[rev-vdW-DF2] Mo in place of one Ta atom 1.2 Å below the Si-terminated TaSi2(10-12) surface: distance from the molybdenum atom to its nearest tantalum neighbor = 3.09 angstrom